Simulation summary

Compound & Space group & System & Method & Remark & Result \\
\hline
h-BN & - & N-on-B antisite defect, at the measured lattice, charge -1, spin 1/2, about Cs symmetry, nucleus: B with 3 N at 1.38 to 1.48 Å, 2.84 Å from the atom with the most spin, mean of 2 alike & PBEsol on HSE06 geometries & a lower, rearranged state exists & isotropic ¹¹B hyperfine coupling a -1.22 MHz; axial ¹¹B hyperfine coupling b (A∥ = a + 2b) -1.45 MHz; quadrupole coupling eQVzz/h of ¹¹B 3.36 MHz; net spin on the atom (in its Voronoi cell) 0.022 electrons \\
4H-SiC & P6_3mc & B–Mg defect pair (B_Si–Mg_Si), 4H polytype, charge -1, spin 1, on the quasi-cubic site of Si and the quasi-cubic site of Si, about C1 symmetry, nucleus: B with 4 C at 1.67 to 1.78 Å, part of the defect, 1.67 Å from the atom with the most spin & r2SCAN on HSE06 geometries & the ground state is unsure; in a test radical the isotropic part was over 25% off the all-electron value & isotropic ¹¹B hyperfine coupling a -11.8 MHz; axial ¹¹B hyperfine coupling b (A∥ = a + 2b) 0.89 MHz \\